DFT (LDA) run on Zn2SiO4 (space group I-42m), (101) surface, 8.1 Å film finished: E_vac − E_CBM = 4.6 eV
DFT-PBEsol run on H1 I1 O1 Pb1(010) surface (space group #62), 10.4 Å film finished: E_vac − E_CBM = 2.6 eV
DFT (r2SCAN) run on Al1 Na1 Si1(100) surface (space group #129), 8.2 Å film finished: E_vac − E_CBM = 3.2 eV
optB88-vdW run on Ba2TiSe4 (space group I4/mmm), (100) surface, 7.4 Å film (remark: doubtful: the cell's symmetry or starting geometry may have kept it from a lower structure) finished: E_vac − E_CBM = 4.3 eV
HISS run on I5 In4 Rb1(110) surface (space group #87), 7.7 Å film finished: E_vac − E_CBM = 2.6 eV
WC run on Si1 Sn1(110) surface (space group #95), 8.5 Å film, hydrogen-capped finished: E_vac − E_CBM = 3.6 eV
DFT (r2SCAN) run on Ba2 Cd2 Cu2 S5(100) surface (space group #12), 6.6 Å film finished: E_vac − E_CBM = 2.0 eV
LAK run on H3 Li1 Mg1(11-20) surface (space group #148), 9.9 Å film finished: E_vac − E_CBM = 1.8 eV
hybrid DFT (HSE06) run on Ca2SiO4 (space group C2/c), (001) surface, 5.9 Å film finished: E_vac − E_CBM = 2.1 eV
DFT (r2SCAN) run on Bi1 In1 Pd2 Ti2(110) surface (space group #122), 4.4 Å film finished: E_vac − E_CBM = 4.1 eV
hybrid DFT (HSE06) run on LaAuS2 (space group C2/m), (010) surface, 11.5 Å film finished: E_vac − E_CBM = 3.1 eV
HSE12s run on Al2 As1 In2 Sb3(010) surface (space group #1), 11.0 Å film finished: E_vac − E_CBM = 4.1 eV
DFT-PBEsol run on Cs1 Pd1 Rb1 S2(010) surface (space group #44), 11.0 Å film finished: E_vac − E_CBM = 3.5 eV
DFT-PBEsol run on Br6 Cd1 Cs1 Sc1(11-20) surface (space group #149), 14.0 Å film finished: E_vac − E_CBM = 4.1 eV
hybrid DFT (HSE06) run on As1 Bi1 Hg1(11-20) surface (space group #160), 6.0 Å film (remark: doubtful: this k-mesh is coarse for a metal) finished: E_vac − E_CBM = 4.2 eV
rVV10 run on Ga3 In1 Se3 Te1 (space group #8), free-standing 2D crystal, 2 layers (remark: doubtful) finished: E_vac − E_CBM = 4.9 eV